Simulation summary

When Rb$_{3}$SeO$_{4}$H in P$\bar{4}$3m, #215 (in the Cs$_{3}$SeO$_{4}$H lattice) is calculated with SG4, the static relative permittivity is 12.
We ran rVV10 on Hf$_{2}$Se$_{4}$IBr$_{3}$ in P1, #1 and found that its bulk modulus is 24 GPa.
When AsSBr in P2$_{1}$/m, #11 is calculated with r2SCAN+D3(BJ), the orientationally averaged effective hole mass (harmonic average) is 1.140 m_0.
We ran PBEsol+D3(BJ) on Ca3Sn in Pm-3m and found that its near-Fermi-level density of states (DOS, window half-width ≈ 0.2 eV) is 0.527 states/eV per atom.